First-principles data

When H2SO4-assisted hydrolysis of the Si–N bond in the silicon nitride cluster model SiF3-NHSiH3 in aqueous solution (extra explicit H2O: 3, etchant: 1 mol/L, preassociated, mechanism: associative) is calculated with ωB97M-V/SMD//B3LYP-D4 (remark: this method missed its lab check; no saddle was found, so a constrained structure stands in for it), the Gibbs energy of the fifth transition state relative to the separated reactants (Si-N breaks, 25 °C) is 14.9 kJ/mol.
When an O atom (bonded to 2 In and 1 Zn; 3.67 Å from the defect) at interstitial H (charge -1; as a hydroxyl; nearest metals In at 2.6 Å, In at 2.6 Å, In at 2.8 Å, In at 2.9 Å and Zn at 2.9 Å) in a-InGaZnO (In:Ga:Zn = 10:1:1) is calculated with r2SCAN (remark: such values missed their lab check; a learned potential made the glass; metals trap two of the electrons, and in HSE06 such forms are almost never as stable as charge +1; includes a lasting rearrangement of the glass), the quadrupole coupling C_Q of ¹⁷O is 3.13 MHz and the field-gradient asymmetry η is 0.77.
We ran G0W0@ωB97X-D3(BJ)//ωB97X-D3(BJ) on gaseous SiF3(hfac) (name: trifluoro(hexafluoroacetylacetonato)silane) and found that its binding energy of occupied level 1 (counted from the highest, with levels of like energy grouped) is 11.3 eV, its binding energy of occupied level 2 (counted from the highest, with levels of like energy grouped) is 11.9 eV, its binding energy of occupied level 3 (counted from the highest, with levels of like energy grouped) is 14.1 eV, its binding energy of occupied level 4 (counted from the highest, with levels of like energy grouped) is 15.5 eV, its binding energy of occupied level 5 (counted from the highest, with levels of like energy grouped) is 15.6 eV and its binding energy of occupied level 6 (counted from the highest, with levels of like energy grouped) is 15.9 eV.
When the first reaction intermediate formed when HF breaks the Al-P bond of AlCl2(H2O)-PH2 (a model cluster for AlP) in water (3 further explicit waters, etchant at 1 mol/L, a path on which the metal first binds the new group; at this point: with the bond whole and no new group other than water on the metal) is calculated with ωB97M-V/SMD//B3LYP-D4, the Al-P Wiberg bond order (bond to the leaving group) is 0.47, the intrinsic atomic orbital charge on the central Al is 1.10 e and the intrinsic atomic orbital charge on the leaving P is 0.24 e.
When an indium dopant on a gallium site adjacent to a manganese dopant on a gallium site (In_Ga–Mn_Ga) in gallium nitride (GaN) (charge 0, spin 2, about Cs symmetry, nucleus: Mn with 4 N at 1.92 to 2.03 Å, part of the defect and with the most spin) is calculated with PBEsol on HSE06 geometries (remark: not checked against measurements), the quadrupole coupling eQVzz/h of ⁵⁵Mn is 39.4 MHz.
We ran LC-ωPBE-D3(BJ)/SMD//B3LYP-D4 on the aqueous cleavage of the W-O bond of WO2(OH)-OWO2OH (a cluster model of WO3) by HF2⁻ with NH4⁺ (3 further explicit waters, etchant at 1 mol/L, its parts already together, a path on which the metal first binds the new group) (remark: this method missed its lab check; the change with temperature is unreliable; the vibrations don't confirm a saddle; the metal has fewer neighbors than in many solids, so may react far more easily than its film; the metal may hold too few waters; ωB97M-V's barriers on metals are below measured ones; forms with a further bridge, which can be much lower, were left out) and found that its log10 of the Eyring rate per bond in s⁻¹ (80 °C, 1 mol/L of preassociated etchant) is 5.1.
We ran harmonic transition-state theory on r²SCAN+rVV10//rev-vdW-DF2 on the reaction MoO2Cl2* → MoO2Cl* + Cl* on Si-terminated Mo3Si(110) precovered with 14.8 H per nm² (1.35 nm² cell) (remark: the same calculation in rev-vdW-DF2 missed its lab check on clean surfaces' barriers; the layer rearranges into a higher form than its reference, and a lower one may exist; may be too fast, as any rise to the separated fragments isn't counted) and found that its log10 of the reaction probability per collision from the gas (300 °C, if the layer doesn't block it) is 0.0.
When a carbon dopant on an oxygen site adjacent to potassium at an interstitial site (C_O–K_i) in alpha-quartz silica (P3221, no. 154) (defect charge of -1) is calculated with r2SCAN (remark: such values missed their lab check), the initial-state O 1s binding-energy shift from the perfect crystal (one atom 4.2 Å from the defect's centre) is -0.03 eV, the initial-state O 1s binding-energy shift from the perfect crystal (one atom 4.7 Å from the defect's centre) is -1.64 eV, the initial-state O 1s binding-energy shift from the perfect crystal (one atom 4.8 Å from the defect's centre) is -1.27 eV and the initial-state O 1s binding-energy shift from the perfect crystal (one atom 5.7 Å from the defect's centre) is -1.93 eV.
We ran optB88-vdW//rev-vdW-DF2 on the SiH4/CoSi(100) adsorption system (Co/Si-terminated, precovered with 13.7 Si atoms nm⁻²) (surface cell area 1.17 nm²) (remark: the same calculation in rev-vdW-DF2 missed its lab check on clean surfaces; it may split as it lands; it binds differently on the clean surface) and found that its change in adsorption energy from the clean surface (positive if weaker) is 0.62 eV.
We ran RPBE//rev-vdW-DF2 on the elementary step SiH3Cl* → SiH2Cl* + H* on the Si termination of NiSi2(111) at 15.6 nm⁻² Ni precoverage (surface cell area 1.15 nm²) (remark: not checked against measurements) and found that its reaction energy (each species adsorbed separately) is -0.05 eV.
When the product complex of the gas-phase silylation YCp3 + SiH4 → Y(SiH3)Cp2 + CpH (singlet) is calculated with ωB97X-D3(BJ), the H-C distance (bond that the reaction forms) is 1.10 Å and the H-C Mayer bond order (bond that the reaction forms) is 0.91.
When the splitting of surface-bound SiF2I into surface-bound SiF2 and one iodine adatom on the molybdenum/silicon-terminated (110) face of tetragonal MoSi2 is calculated with optB88-vdW//rev-vdW-DF2 (remark: not checked against measurements), the reaction energy (each species adsorbed separately) is 0.15 eV.